First-principles data

We ran r2SCAN+rVV10 on C₁₇H₁₇ClIN₃O (space group Cc) and found that its nearest neighbours (C–H) is 1.08 Å, its nearest neighbours (N–N) is 1.32 Å, its nearest neighbours (C–N) is 1.35 Å, its nearest neighbours (C–C) is 1.37 Å, its nearest neighbours (C–O) is 1.37 Å and its nearest neighbours (C–Cl) is 1.74 Å.